Calculated properties

compound; space group; theory; remark; energy relative to the composition-weighted average of AgAu₃Ga₄O₈ and Cu₃AgGa₄O₈ in their R3̄m forms [meV/atom]
Cu2AgAuGa4O8; C2/m; OFR2; doubtful: it includes the strain energy of another functional's geometry; 1.458